{"compound": "dissociative ionization of gaseous InCl2(OSiH3) by electron impact to give InCl2, rearranged SiH3O⁺ and 2 outgoing electrons", "method": "ωB97M-V//ωB97X-D3(BJ)", "remark": "not checked against measurements", "thermochemical threshold energy at 0 K [eV]": 9.78}
{"compound": "otherwise H-covered Si(001)-2×1", "system": "reaction GeCl4(g) → GeCl3* + Cl* (dissociative adsorption) at the two atoms of one dimer (bare Ge and bare Ge), 2.36 nm² cell", "method": "transition-state theory on HSE06-D3(BJ)//r2SCAN+rVV10", "remark": "r2SCAN+rVV10 missed its lab check on barriers", "log10 of the rate constant of crossing the barrier in s⁻¹ (from the adsorbed state, 800 °C)": 11.3, "log10 of the rate constant of crossing the barrier in s⁻¹ (from the adsorbed state, 1000 °C)": 11.5}
{"compound": "amorphous In-Zn-O with In:Zn = 1:3", "system": "Zn atom (with a share of the trapped electrons; neighbours O at 1.99, 2.04 and 2.05 Å; nearest metal Zn at 2.37 Å; 2.03 Å from the defect) at interstitial H (charge -1; as a hydroxyl; nearest metals Zn at 2.0 Å, Zn at 2.2 Å, Zn at 2.6 Å, In at 2.6 Å and Zn at 2.7 Å)", "method": "DFT-r2SCAN", "remark": "a learned potential made the glass; it may ionize in a larger cell; metals trap two of the electrons, and in HSE06 such forms are almost never as stable as charge +1", "gain of s electrons in the atom's sphere (relative to the same atom without the defect)": 0.10}
{"compound": "non-crystalline In–Ga–Zn oxide with [In]:[Ga]:[Zn] = 2:1:1", "system": "O atom (bonded to 2 In, 1 Ga and 1 Zn; to 1 In, 1 Ga and 1 Zn without the defect; 2.77 Å from the defect) at an O vacancy (charge +2; the missing O was bonded to 1 In and 2 Ga; nearest metals Ga at 2.3 Å, In at 2.5 Å, Ga at 2.6 Å, In at 3.1 Å and In at 3.6 Å)", "method": "HSE06 on r2SCAN geometries", "remark": "such values missed their lab check; a learned potential made the glass", "quadrupole coupling C_Q of ¹⁷O [MHz]": 3.10}
{"compound": "Mo(110) (clean surface)", "system": "tricarbonyl(cycloheptatriene)molybdenum adsorbed on a full inhibitor layer of butanethiol (bound by BuSH → C4H9S* + ½ H2; 5.9 per nm²), less one molecule per cell,, lateral cell area: 1.54 nm²", "method": "rev-vdW-DF2//r2SCAN+rVV10", "remark": "not checked against measurements", "molecular adsorption energy (negative if bound) [eV]": -0.61}
{"compound": "interstitial H in amorphous In-Ga-Zn oxide (In:Ga:Zn = 3:1:1)", "system": "mean over sites", "method": "HSE06 + transition-state theory with r2SCAN prefactors", "remark": "a learned potential made the glass; not checked against measurements; only 6 of 32 sites gave a value; a larger cell would probably lower r2SCAN's barrier at most sites", "log10 of the lowest-barrier hop's rate per second (charge -1, from H on metal to a hydroxyl, at 100 °C)": 4.0, "log10 of the lowest-barrier hop's rate per second (charge -1, from H on metal to a hydroxyl, at 250 °C)": 6.6, "log10 of the lowest-barrier hop's rate per second (charge -1, from H on metal to a hydroxyl, at 400 °C)": 8.1}
{"compound": "cubic diamond (C)", "system": "migration of the bromine interstitial, path: the lowest for long-range travel, charge -1", "method": "DFT-r2SCAN", "remark": "depends on the cell's size; this method missed its lab check", "migration volume (positive if pressure raises the barrier) [Å³]": -1.5, "slope of the migration barrier with tensile biaxial strain in the (001) plane (minimum over orientations) [meV/%]": -106, "slope of the migration barrier with tensile biaxial strain in the (001) plane (maximum over orientations) [meV/%]": 445, "slope of the migration barrier with tensile strain under uniaxial stress along [110] (minimum over orientations) [meV/%]": -93, "slope of the migration barrier with tensile strain under uniaxial stress along [110] (maximum over orientations) [meV/%]": 425}
{"compound": "the aqueous cleavage of the Ge-Ge bond of GeH2(GeH3)-GeH3 (a cluster model of germanium) by OH⁻ with N(CH3)4⁺", "system": "3 further explicit waters, etchant at 1 mol/L, its parts already together, direct path with no adduct", "method": "ωB97M-V/SMD//B3LYP-D4", "remark": "this method missed its lab check", "electronic energy of the reactant complex relative to the separated reactants [kJ/mol]": -31.8, "electronic energy of the intermediate relative to the separated reactants (with the bond broken and a new group on the center) [kJ/mol]": 16.6, "electronic energy of the second transition state relative to the separated reactants (H transfer) [kJ/mol]": 55.0, "electronic energy of the product complex relative to the separated reactants [kJ/mol]": -12.2}
{"compound": "cleavage of the Si–Ge bond by HF in water for the SiH2F-GeH3 cluster model of SiGe", "system": "3 added explicit waters, c(etchant) = 1 mol/L, along the associative path", "method": "ωB97M-V/C-PCM//B3LYP-D4", "remark": "this method missed its lab check; the change with temperature is unreliable; ωB97M-V's barriers for Ge and SiGe are far above those from measured etch rates", "log10 of the Eyring rate per bond in s⁻¹ (80 °C, 1 mol/L of etchant)": -0.7}
{"compound": "asymmetric Σ17 61.9° (1 -5 5)/(-7 -1 1) GB in fluorite-type CoSi2 with interstitial C", "system": "number 35 of 107 candidate sites, most stable first, ranked by a machine-learned force field, solute areal density 0.99 nm⁻²", "method": "RPBE", "remark": "not checked against measurements; it moved off that site as it relaxed; may depend on the cell's size", "segregation energy from its most stable site in bulk CoSi2 (negative if bound) [eV]": -0.36}
{"compound": "gas-phase dissociative ionization e⁻ + c-C4H7F → C4H6F⁺ (SMILES F[C]1CCC1) + H + 2 e⁻", "system": "parent molecule: fluorocyclobutane", "method": "CCSD(T)//ωB97X-D3(BJ)", "thermochemical threshold energy at 0 K [eV]": 11.32}
{"compound": "cubic BAs", "space_group": "F-43m, cubic", "system": "oxygen-for-arsenic substitution (O_As), defect charge +1, O in a relaxed off-site position, scattering by free carriers excluded", "method": "PBEsol (partly with r2SCAN force constants) + T-matrix and Boltzmann transport", "remark": "the same calculation in r2SCAN missed its lab check on dopants that give free carriers; from a small supercell, whose images affect the defect strongly", "threshold defect concentration (lowering the lattice thermal conductivity at 300 K by 10%) [cm⁻³]": 3.3e+17, "threshold defect concentration (lowering the lattice thermal conductivity at 300 K by 50%) [cm⁻³]": 3.3e+18}
{"compound": "molybdenite (MoS2)", "space_group": "P63/mmc, hexagonal", "system": "fluorine-for-sulfur substitution (F_S), 2H polytype, at the measured lattice, charge +1, atom: F with 3 Mo at 2.21 Å and 1 S at 2.80 Å, part of the defect", "method": "r2SCAN ΔSCF", "remark": "such values missed their lab check, which had only other elements", "core-level F 1s binding-energy shift (relative to F on S's site at charge -1) [eV]": 2.55, "initial-state part of the F 1s shift (relative to F on S's site at charge -1) [eV]": 2.45, "final-state (screening) part of the F 1s shift (relative to F on S's site at charge -1) [eV]": 0.10}
{"compound": "surface of dried amorphous SiO2, with exposed Si atoms under strain and 1.4 free OH per square nanometre", "system": "surface O atom (bonded to H and Si; 0.8 Å below the adsorbate-free surface's top heavy atom) beside reacted hexafluoroacetylacetone (enol) (split into C5HF6O2 (on Si) and H (on O)), adsorbate coverage of 0.69 per nm²", "method": "HSE06 ΔSCF on r2SCAN+rVV10 geometries", "remark": "its lab check passed, but had no case like this; one small patch, and a learned potential made the glass; the surface is metastable, as it has a lower form; other products may be lower", "core-level O 1s binding energy (from the vacuum level of the adsorbate-free surface, calibrated to one measured line) [eV]": 538.26, "core-level O 1s binding-energy shift (relative to the substrate's own line) [eV]": 0.10}
{"compound": "diamond cubic Si", "system": "carbon-arsenic pair (C_i–As_Si), minimum-energy configuration at every charge state", "method": "DD-r2SCAN", "relaxation volume (charge 0) [Å³]": 8.8, "slope of the formation energy with tensile biaxial strain in the (001) plane (charge 0, minimum over orientations) [meV/%]": -157, "slope of the formation energy with tensile biaxial strain in the (001) plane (charge 0, maximum over orientations) [meV/%]": 108, "slope of the formation energy with tensile strain under uniaxial stress along [110] (charge 0, minimum over orientations) [meV/%]": -91, "slope of the formation energy with tensile strain under uniaxial stress along [110] (charge 0, maximum over orientations) [meV/%]": 91}
{"compound": "NiSi2", "space_group": "Fm-3m", "system": "In on Si's site", "method": "RPBE", "remark": "not checked against measurements", "relaxation volume [Å³]": 9.7, "slope of the formation energy with tensile biaxial strain in the (001) plane [meV/%]": -49, "slope of the formation energy with tensile strain under uniaxial stress along [100] [meV/%]": -14}
{"compound": "[HfF(OH)5]²⁻(aq)", "system": "octahedral, spin multiplicity 1", "method": "B3LYP-D4/C-PCM with 12 explicit outer waters", "mean bond length from Hf to F [Å]": 2.090, "mean bond length from Hf to hydroxide [Å]": 2.109, "number of hydrogen bonds donated to the outer waters": 3, "number of hydrogen bonds accepted from the outer waters": 11}
{"compound": "non-crystalline In–Ga–Zn oxide with [In]:[Ga]:[Zn] = 4:1:1", "system": "In atom (bonded to 6 O; 3.83 Å from the defect) at interstitial H (charge -1; as a hydroxyl; nearest metals In at 2.3 Å, Zn at 2.4 Å, In at 2.5 Å, Zn at 2.5 Å and In at 2.7 Å)", "method": "LAK on r2SCAN geometries", "remark": "such values missed their lab check, which had only other elements; a learned potential made the glass; it may ionize in a larger cell; metals trap two of the electrons, and in HSE06 such forms are almost never as stable as charge +1; the sign means little, as η is near 1", "quadrupole coupling C_Q of ¹¹⁵In [MHz]": -117}
{"compound": "BP", "space_group": "F-43m, cubic", "system": "vacancy Frank partial, b = 1/3⟨111⟩, ξ = ⟨110⟩, SF plane (111), best core geometry from the search, dipole configuration under periodic boundary conditions, core spacing 13 Å", "method": "DFT-r2SCAN", "remark": "not checked against measurements; a split core, whose energy depends on the cell", "core energy (core radius b, mean of the B and P cores) [eV/Å]": 1.390, "line energy (core, elastic and stacking fault parts, mean of the B and P cores) [eV/Å]": 1.838}
{"compound": "amorphous Ga-Zn-O with Ga:Zn = 1:5", "system": "O atom (neighbours Zn at 1.92 Å (which has 4 O), Zn at 1.95 Å (4 O), Zn at 1.96 Å (4 O), Zn at 2.10 Å (3 O); 2.55 Å from the defect) at interstitial H (charge -1; as H on metal; nearest metals Zn at 1.7 Å, Zn at 2.0 Å, Zn at 2.2 Å, Zn at 3.0 Å and Ga at 3.2 Å)", "method": "DFT-r2SCAN", "remark": "not checked against measurements; a learned potential made the glass; usually not the lowest form at this charge; without the cell's charged background, about 0.2 eV higher per unit of positive charge; with the core hole its sign may differ", "initial-state O 1s binding-energy shift (relative to its element's mean in the defect-free film) [eV]": -0.37, "initial-state O 1s binding-energy shift (relative to the same atom without the defect) [eV]": -0.69}
{"compound": "bare Ir(111) slab", "system": "F atom (bonded to Ir of the surface; one of 2 alike) of reacted XeF2 (split into Xe (on Ir) and 2 × F (on Ir)), adsorbate coverage of 0.98 per nm²", "method": "PBEsol ΔSCF on r2SCAN+rVV10 geometries", "remark": "its lab check passed, but had no case like this; other products may be lower", "core-level F 1s binding energy (from the Fermi level, calibrated to one measured line) [eV]": 682.05}
{"compound": "clean, distorted cubic TaN(100) surface", "system": "O atom (bonded to C, and to Ta of the surface; O-C 1.28 Å, O-surface Ta 2.10 Å; one of 2 alike) of intact adsorbed Mo(CO)6, adsorbate coverage of 0.65 per nm²", "method": "PBEsol ΔSCF on r2SCAN+rVV10 geometries", "remark": "not checked against measurements; the thin slab distorts; the surface is metastable, as it has a lower form; the slab is probably too thin, so it may be 0.4 eV off", "core-level O 1s binding-energy shift (relative to O bonded to C in gaseous hexacarbonylmolybdenum, after adding the adsorbate-free surface's work function) [eV]": -4.57}
{"compound": "decomposition of adsorbed Al(CH3)Cl2 to adsorbed AlCl2 and adsorbed CH3 on Al/Co-terminated CoAl(110)", "method": "harmonic transition-state theory on rev-vdW-DF2", "remark": "this method missed its lab check on barriers", "log10 of the forward rate constant in s⁻¹ (200 °C)": 7.1, "log10 of the forward rate constant in s⁻¹ (300 °C)": 7.9, "log10 of the forward rate constant in s⁻¹ (400 °C)": 8.5, "log10 of the backward rate constant in s⁻¹ (300 °C, per site at unit coverages)": 5.2, "log10 of the reaction probability per collision from the gas (300 °C)": 0.0}
{"compound": "Σ83 (992)[1-10] symmetric tilt grain boundary in bcc Ta", "method": "PBEsol + spin-orbit coupling + Landauer transport", "remark": "the same calculation in r2SCAN missed its lab check; may depend on the cell's size", "specific resistance [fΩ m²]": 0.604, "mean electron reflection probability [%]": 51.4, "Landauer conductance per area [×10¹⁵ S/m²]": 0.8508}
{"compound": "Li2Sr3", "space_group": "P42/mnm", "system": "r2SCAN structure", "method": "DFT-r2SCAN", "remark": "the structure isn't fully relaxed", "mean Fermi velocity [×10⁵ m/s]": 3.92}
{"compound": "F⁻-induced Sn–O bond scission in the SnO2 model cluster Sn(OH)3-OSn(OH)3 in water", "system": "3 further explicit waters, etchant at 1 mol/L, a second alternative to the lowest path found, a path on which the metal first binds the new group", "method": "PBE0-D3(BJ)/SMD//B3LYP-D4", "remark": "this method missed its lab check; the metal has fewer neighbors than in many solids, so may react far more easily than its film; the metal may hold too few waters; ωB97M-V's barriers on metals are below measured ones; forms with a further bridge, which can be much lower, were left out", "Gibbs energy barrier at 25 °C (largest rise from the reactants or any minimum reached first) [kJ/mol]": 47.3}
{"compound": "gaseous BH3", "system": "name: borane", "method": "CCSD(T)//ωB97X-D3(BJ)", "vertical ionization energy [eV]": 13.29, "adiabatic ionization energy [eV]": 11.98}
{"compound": "MnP-type PdGe", "space_group": "Pnma, orthorhombic", "system": "r2SCAN-optimized geometry with lattice parameters b < a < c", "method": "LAK", "ballistic conductance per area (across the (111) plane) [×10¹⁵ S/m²]": 0.520}
{"compound": "Y5Al3C4", "space_group": "P4/mbm", "system": "r2SCAN structure", "method": "r2SCAN + spin-orbit coupling + Boltzmann transport with a constant mean free path", "remark": "the same calculation in r2SCAN missed its lab check", "ordinary weak-field Hall coefficient at 295 K (negative if electron-like) (field along a) [×10⁻¹⁰ m³/C]": -5.19, "ordinary weak-field Hall coefficient at 295 K (negative if electron-like) (field along c) [×10⁻¹⁰ m³/C]": -12.6, "ordinary weak-field Hall coefficient at 295 K (negative if electron-like) (averaged over directions) [×10⁻¹⁰ m³/C]": -7.66}
{"compound": "low-density amorphous structure of InGaZnO4 at 5.53 grams per cubic centimetre", "system": "In atom (bonded to 5 O; 3.81 Å from the defect) at an O vacancy holding one H (charge +1; as H on metal; the missing O was bonded to 3 Ga and 1 Zn; nearest metals Ga at 2.1 Å, Zn at 2.2 Å, Ga at 2.4 Å, Ga at 2.5 Å and Ga at 3.1 Å)", "method": "HSE06 on r2SCAN geometries", "remark": "such values missed their lab check, which had only other elements; a learned potential made the glass; the structure isn't a minimum in HSE06", "quadrupole coupling C_Q of ¹¹⁵In [MHz]": 121}
{"compound": "HfO2", "space_group": "Pca21", "system": "Ti on Hf's site", "method": "DFT-r2SCAN", "remark": "the spin is unsure", "unpaired electrons (charge +2)": 0.0, "unpaired electrons (charge 0)": 0.0, "unpaired electrons (charge -1)": 1, "unpaired electrons (charge -2)": 2, "local moment on the Ti atom (charge -1, in its PAW sphere) [μB]": 0.89, "local moment on the Ti atom (charge -2, in its PAW sphere) [μB]": 1.53}
{"compound": "sinoite (Si2N2O)", "system": "vacancy-vacancy pair (V_Si–V_N), charge +1, spin 1, about C1 symmetry, nucleus: N with 1 N at 1.40 Å and 2 Si at 1.82 to 1.95 Å, 5.05 Å from the atom with the most spin", "method": "DFT-HSE06", "principal ¹⁴N hyperfine value (smallest in size) [MHz]": -1.36, "principal ¹⁴N hyperfine value (middle in size) [MHz]": -1.68, "principal ¹⁴N hyperfine value (largest in size) [MHz]": 35.8, "core-polarization part of the isotropic ¹⁴N hyperfine coupling [MHz]": -12.3}